First-principles data

## ZnMoO4 in P2/c
r²SCANh results
E_f: -1.97 eV per atom
expt.: ZnMoO4 (P-1): formation enthalpy = -1139.7 kJ/mol

## zircon-type holmium chromate
r²SCAN+U results
E_f: -2.82 eV per atom